First-principles data

| formula | method | defect-pair relaxation volume [Å^3] |
|---|---|---|
| Zn knocked out of GaAs | GGA-PBEsol | -5.61 |